six-coordinate site of α-AlF3(01-12), ligand transfer F* + HCl → Cl* + HF, which hands Cl to a top Al atom (originally bonded to 6 F), 1.92 nm² supercell
functional: r2SCAN+rVV10
remark: this method missed its lab check on barriers; a higher saddle may lie on the way; a lower path may exist; a more strongly bound state lies off this path; the barrier may be largely the molecule's release from another site; the saddle may be that of another motion
overall energy barrier, desorption included (largest energy rise from any state to any later state): 1.50 eV

SiH3CH3 adsorbed on Ni/Si-terminated NiSi(111) precovered with 1.9 (EtCp) per nm², supercell area of 1.54 nm²
functional: rev-vdW-DF2
remark: this method missed its lab check on clean surfaces
adsorption energy E_ads (negative = bound): -0.33 eV

amorphous In-Ga-Zn-O (In:Ga:Zn = 1:4:1), O atom (bonded to 3 Ga; 2.70 Å from the defect) at an O vacancy (charge +2; the missing O was bonded to 3 Ga; nearest metals Ga at 1.6 Å, Ga at 2.3 Å, Ga at 3.0 Å, Ga at 3.2 Å and Ga at 3.3 Å)
functional: HSE06 on r2SCAN geometries
remark: such values missed their lab check; a learned potential made the glass; includes a lasting rearrangement of the glass
¹⁷O C_Q: 5.67 MHz

*RhCl(CO)2 → *Rh(CO)2 + *Cl on Rh(211) predosed with silicon to 3.7 atoms nm⁻², supercell area of 1.07 nm²
functional: harmonic transition-state theory on rev-vdW-DF2
remark: this method missed its lab check on clean surfaces' barriers; no saddle, as the path falls straight to the products; may be too fast, as any rise to the separated fragments isn't counted
log10 of the reactive sticking coefficient at 300 °C: 0.0

amorphous gallium-zinc oxide (1:1 Ga:Zn), O atom (bonded to 1 Ga and 2 Zn; 3.50 Å from the defect) at an O vacancy with one H 2.2 Å away (charge -1; as H on metal; the missing O was bonded to 1 Ga and 3 Zn; the metals nearest to the vacant site are Zn at 1.5 Å, Zn at 1.9 Å, Zn at 2.1 Å, Ga at 2.3 Å and Ga at 3.4 Å)
functional: r²SCAN
remark: such values missed their lab check; a learned potential made the glass; the structure isn't a minimum in HSE06; metals trap two of the electrons
¹⁷O C_Q: 4.26 MHz
asymmetry parameter of the nuclear quadrupole interaction: 0.64

amorphous In-Ga-Zn oxide (In:Ga:Zn = 4:1:1), O atom (bonded to 2 In and 1 Zn; 3.20 Å from the defect) at interstitial H (charge +1; as a hydroxyl; nearest metals In at 2.7 Å, Zn at 2.7 Å, Zn at 2.8 Å, In at 2.8 Å and In at 2.9 Å)
functional: r²SCAN
remark: not checked against measurements; a learned potential made the glass; without the cell's charged background, about 0.2 eV higher per unit of positive charge; with the core hole its sign may differ
initial-state oxygen 1s core-electron binding energy minus its mean value in the film without defects: -0.08 eV
initial-state O 1s core-level shift (CLS) from the same atom's binding energy in the pristine structure: 0.09 eV

unmodified gold (111), ordered monolayer of the phosphonic acid C11H25O4P (R-PO(OH)2 → RPO3H* + ½ H2, R = 11-hydroxyundecyl), 3.43 × 10¹⁴ molecules/cm², 1 per cell
functional: rev-vdW-DF2
remark: this kind of calculation missed its lab check; without the herringbone reconstruction
film thickness from the topmost atom of the uncoated substrate to the topmost atom of the monolayer, ignoring hydrogen: 12.2 Å

reaction Ta((CH3)3CN)(HN(CH3)2)(NH2)* → Ta((CH3)3CN)(NH2)* + HN(CH3)2* on N-terminated ε-TaN(10-11)
functional: r2SCAN+rVV10//rev-vdW-DF2
remark: this method puts whole depositions too far uphill
reaction energy for separately adsorbed reactants and products: -0.43 eV

4H-SiC (P63mc), Al on Si's site next to a vacancy of Si, on the hexagonal site of Si and the quasi-cubic site of Si, net spin 3 μB at charge -2 and 2 μB at charge -3
functional: HISS
remark: the spin is unsure; the pair isn't bound at some charges; such barriers missed their lab check, and real ones can be far lower
Marcus electron-capture barrier, q = -2: 0.03 eV

AlN (aluminum nitride), Cr_Al center, total magnetic moment 2 μB for q = +1 and 3 μB for q = 0
functional: r2SCAN + one-dimensional multiphonon theory with HSE06 coupling
remark: other routes probably dominate; such values missed their lab check badly, and real capture can be far faster
direct MPE hole capture cross section at 300 K (initial charge 0): 7.1e-23 cm²

one Fe atom adsorbed on a monolayer of h-BN
functional: rev-vdW-DF2
remark: the same calculation in r2SCAN+rVV10 missed its lab check on metal adatoms; a closer site of lower spin may have been missed
energy change on adsorbing an isolated atom on the surface (negative if bound): -0.299 eV

CH3OH(ads) → CH3(ads) + OH(ads) on Cl-covered Mo(321), initial Cl coverage 7.2 atoms nm⁻², supercell area of 1.11 nm²
functional: rev-vdW-DF2
remark: this method missed its lab check on clean surfaces' barriers; any barrier to entering the layer is left out
transition-state energy relative to the gas-phase reactant: 0.00 eV

O vacancy near the interface of m-HfO2(001) on a-SiO2, m-HfO2 side of interface 1, defect-interface separation 1.5 Å
functional: r²SCAN
remark: one site in one model; one charge is only metastable; the defect moves or rebonds away from this site; its rebonding leaves an atom further out short of a bond; the same calculation in HSE06 missed its lab check
height of the 0/-1 charge-state transition level above the valence band maximum of monoclinic HfO2: 4.86 eV
height of the 0/-2 charge-state transition level above the valence band maximum of monoclinic HfO2: 4.68 eV

alpha-Al2O3 (R-3c), Ga on Al's site next to interstitial O, charge +1, C1 symmetry
functional: RPBE at r2SCAN's lattice
length of the defect's O-O bond: 1.369 Å

heavily O-doped 4H-SiC (P6_3mc) with 6.25% substitution on the C sublattice (3.0×10²¹ cm⁻³), q = 0 dopants repeated periodically, hexagonal site bonded to 4 Si, r2SCAN lattice constants of the undoped host, Cₛ site symmetry, spin-orbit omitted
functional: TASK on r2SCAN geometries
remark: not checked against measurements; the structure may be peculiar to so small a cell; another form is close in energy, and other methods may prefer it; the conduction band edge is ill-defined
ΔE of the lowest split CBM level (doped minus undoped): -2.801 eV
spectral weight carried by the lowest level arising from the conduction-band-edge splitting: 9 %
change in energy on doping of the second-lowest level arising from the conduction band edge splitting: -0.164 eV
spectral weight carried by the second-lowest level arising from the conduction-band-edge splitting: 19 %
doping-induced shift of the third-lowest sublevel of the split conduction band edge: 0.134 eV
percentage spectral weight of the third-lowest split CBM level: 47 %

monoclinic β polymorph of Ga2O3 (C2/m) with Ga-site Bi doping (site fraction 4.17%, dopant density 1.6×10²¹/cm³), ordered neutral dopant array, site with 6 oxygen neighbours, undoped r2SCAN cell, site symmetry m
functional: r²SCAN
remark: not checked against measurements
relaxed-cell strain along a: 0.849 %
free-cell lattice strain along b: 1.197 %
relaxed-cell strain normal to the ab plane: 0.602 %
dopant lattice expansion coefficient β = (Δa/a)/N: 5.57 Å3
calculated bandgap shift caused solely by the dopants' lattice strain: -0.210 eV